- NaAlTiO4 [Pmc21, orthorhombic], compare: mixture: BEEF-vdW against the same mixture relaxed again energy in BEEF-vdW above the mixture of its competing phases 45 meV per atom
- AsTe [Fm-3m, cubic], compare: mixture: BEEF-vdW against the same mixture relaxed again energy in BEEF-vdW above the mixture of its competing phases 148 meV per atom